Task: estimate the r2SCAN meta-GGA result for ZnO [I4cm] (-4.5% biaxial strain in the (110) plane).
Answer: strain energy 40.74 meV/atom and average in-plane stress (tensile positive) -10.86 GPa

Q: What does PET-OMAD-S (machine-learned potential) give for SrSc2TiO6 [P-3m1, trigonal]?
A: The G_H is 41.87 GPa, the Young's modulus (Voigt–Reuss–Hill average) is 115.0 GPa, the stiffness matrix element C11 is 197.6 GPa, the stiffness matrix element C12 is 118.1 GPa, the stiffness matrix element C13 is 122.7 GPa and the stiffness matrix element C33 is 246.2 GPa.